Computed values

crystal, symmetry, observed, method, energy of formation [eV per atom]
Fe₂MnSi, No. 225, -, OFR2, -0.34
GaBr3, P21/c, GaBr3 (phase not stated): formation enthalpy -92.4 kcal/mol (298 K), vdW-DF3-opt2, -0.77
rock salt calcium selenide, No. 225, formation enthalpy -88 kcal/mol (298 K), OFR2, -2.15
half-Heusler ZrCoSb, -, -, DFT (PBE), -0.76